{"compound": "α-cristobalite SiO2(101) with 4.9 single silanols per nm²", "system": "reaction O-AlMe2* + H2O2 → O-AlMe(OOH)* + CH4 (co-reactant's ligand exchange; following O-H* + AlMe3 → O-AlMe2* + CH4; the grafted Al is bonded to one O and one OH of the surface), 1.63 nm² cell", "method": "r²SCAN+rVV10", "computed initial band gap Eg of the thin slab with its surface states [eV]": 5.11, "computed band gap Eg of the thin slab with surface states at the transition-state geometry [eV]": 5.47, "computed thin-slab Eg including surface states after reaction and desorption of any gaseous byproduct [eV]": 4.68}